DFT results

| formula | space group | system | method | remark | substitution energy E_sub [eV] |
|---|---|---|---|---|---|
| CdZn3S3Se | Pma2 | Al substituting for Cd, 1 in 4 | DFT-r2SCAN | doubtful | 0.63 |
| Mg2Cd3S4Te | I-4m2 | Au substituting for Cd (next to 4 S), 1 in 15 | MACE-MPA-0 (machine-learned potential) | - | 1.76 |
| stannite Cu2HgSnSe4 | - | Pb substituting for Cu (Pb_Cu), 1 in 8 | r2SCAN+rVV10+SOC | - | 1.15 |
| beta1-Cu3Al | - | Ir substituting for Al (Ir_Al), 1 in 8 | DFT-r2SCAN | - | 1.29 |
| hexagonal Au3 Yb7 | P63mc | Zr substituting for Yb (Zr_Yb) (site 1 of 3), 1 in 28 | DFT-r2SCAN | doubtful | 1.08 |
| monoclinic Au3 Pd4 Ti1 | C2/m | In substituting for Au (In_Au) (next to 4 Au and 8 Pd), 1 in 12 | DFT (LDA) | doubtful: it includes the strain energy of another functional's geometry | -1.22 |
| monoclinic Al6 Cu1 Ni3 Pt2 | Cm | Ag substituting for Pt (Ag_Pt) (next to 8 Al, 1 Cu, 4 Ni and 1 Pt), 1 in 6 | OFR2 | doubtful: it includes the strain energy of another functional's geometry | 2.16 |
| AuInBi | C2/m | As substituting for Bi, 1 in 8 | DFT-r2SCAN | - | 0.45 |
| tetragonal ordered Ga0.125Al0.875P | P-42m | Hg substituting for Al (Hg_Al) (site 2 of 4), 1 in 14 | MACE-MPA-0 (machine-learned potential) | - | 1.77 |
| monoclinic Al6 As4 Ga1 P3 | C2/m | Be substituting for Al (Be_Al) (next to 5 As and 1 P), 1 in 18 | DFT-r2SCAN | doubtful: it includes the strain energy of another functional's geometry | 1.20 |
| trigonal Pt1 S1 Se3 Ta1 | P3m1 | Sb substituting for Se (Sb_Se) (site 3 of 3), 1 in 12 | rev-vdW-DF2 | doubtful: it includes the strain energy of another functional's geometry | 0.68 |
| orthorhombic Bi1 O4 Sc1 | Cmmm | Cd substituting for Sc (Cd_Sc), 1 in 4 | DFT-HSE06 | - | 9.35 |